With harmonic transition-state theory on r2SCAN+rVV10//rev-vdW-DF2, we obtain for SiH₂I₂(a) → SiH₂I(a) + I(a) on Si-terminated NbSi₂(101̄2) predosed to a coverage of 16.9 Nb atoms/nm² (A = 1.53 nm²) (remark: the same calculation in rev-vdW-DF2 missed its lab check on clean surfaces' barriers; the surface itself rearranges; the layer rearranges into a lower form than its reference; an adsorbed state may be short-lived; the layer has a lower arrangement that the search missed; the layer is metastable; no saddle, as the path falls straight to the products; may be too fast, as any rise to the separated fragments isn't counted; a reactant or product has no intact minimum; further bonds break past the saddle) a base-10 logarithm of the per-site reverse rate constant in s⁻¹ at 300 °C and unit coverages of -22.0.